Calculated properties

PBEsol+DMFT run on FeNi4Al (C2/m), (100) surface, 15.2 Å thin film finished: maximum dynamically screened moment of a d shell in the paramagnetic state = 2.221 Bohr magnetons, largest instantaneous d-shell magnetic moment = 2.557 Bohr magnetons
PBEsol+DMFT run on Ti2In5, (100) slab, ~10 Å thick, outermost In replaced by Cd finished: maximum dynamically screened moment of a d shell in the paramagnetic state = 0.854 Bohr magnetons, largest instantaneous d-shell magnetic moment = 1.883 Bohr magnetons, quasiparticle mass enhancement = 1.512
PBEsol+DMFT run on ilmenite nickel titanium trioxide (R-3), Al on the Ti site, 1/8 substitution (remark: not the ground state) finished: maximum dynamically screened moment of a d shell in the paramagnetic state = 1.821 Bohr magnetons, largest instantaneous d-shell magnetic moment = 1.879 Bohr magnetons
PBEsol+DMFT run on hexagonal vanadium diboride, Co on the vanadium site, 25% Co-doped finished: maximum dynamically screened moment of a d shell in the paramagnetic state = 0.351 Bohr magnetons, largest instantaneous d-shell magnetic moment = 1.793 Bohr magnetons
PBEsol+DMFT run on infinite-layer LaNiO2, C on the O site, 1/16 substitution finished: maximum dynamically screened moment of a d shell in the paramagnetic state = 0.823 Bohr magnetons, largest instantaneous d-shell magnetic moment = 1.103 Bohr magnetons
PBEsol+DMFT run on TaMn2Ga (P4/mmm), Li on the Ga site, 1/8 substitution finished: maximum dynamically screened moment of a d shell in the paramagnetic state = 1.401 Bohr magnetons, largest instantaneous d-shell magnetic moment = 2.345 Bohr magnetons
PBEsol+DMFT run on AuCrTe2 (R-3m), (11-20) surface, 5.9 Å film finished: maximum dynamically screened moment of a d shell in the paramagnetic state = 3.988 Bohr magnetons, largest instantaneous d-shell magnetic moment = 4.123 Bohr magnetons
PBEsol+DMFT run on VPt4 (I4/m) finished: maximum dynamically screened moment of a d shell in the paramagnetic state = 0.353 Bohr magnetons, largest instantaneous d-shell magnetic moment = 1.921 Bohr magnetons, quasiparticle mass enhancement = 1.106
PBEsol+DMFT run on Ti6PdIn (Pm-3), Pt substituting for Pd, 1 in 4 finished: maximum dynamically screened moment of a d shell in the paramagnetic state = 0.238 Bohr magnetons, largest instantaneous d-shell magnetic moment = 1.675 Bohr magnetons
PBEsol+DMFT run on FeCoPt (P-6m2), (11-20) surface, 6.1 Å film finished: maximum dynamically screened moment of a d shell in the paramagnetic state = 2.808 Bohr magnetons, largest instantaneous d-shell magnetic moment = 2.948 Bohr magnetons
PBEsol+DMFT run on Mn5Fe2Ni3 (P4/mmm) finished: maximum dynamically screened moment of a d shell in the paramagnetic state = 3.500 Bohr magnetons, largest instantaneous d-shell magnetic moment = 3.663 Bohr magnetons
PBEsol+DMFT run on NbVN2 (P-6m2) finished: maximum dynamically screened moment of a d shell in the paramagnetic state = 0.174 Bohr magnetons, largest instantaneous d-shell magnetic moment = 1.704 Bohr magnetons
PBEsol+DMFT run on PdBi2MnO6 (R3) (remark: not the ground state) finished: maximum dynamically screened moment of a d shell in the paramagnetic state = 3.004 Bohr magnetons, largest instantaneous d-shell magnetic moment = 3.190 Bohr magnetons
PBEsol+DMFT run on Pt5NiAs (Pmmm) finished: maximum dynamically screened moment of a d shell in the paramagnetic state = 0.597 Bohr magnetons, largest instantaneous d-shell magnetic moment = 1.071 Bohr magnetons
PBEsol+DMFT run on CoPdCuSn (P3m1), (11-20) surface, 5.8 Å thin film finished: maximum dynamically screened moment of a d shell in the paramagnetic state = 1.525 Bohr magnetons, largest instantaneous d-shell magnetic moment = 1.809 Bohr magnetons, quasiparticle mass enhancement = 4.616
PBEsol+DMFT run on VMn2As (Fm-3m), P substituting for As, 1 in 8 finished: maximum dynamically screened moment of a d shell in the paramagnetic state = 0.101 Bohr magnetons, largest instantaneous d-shell magnetic moment = 1.843 Bohr magnetons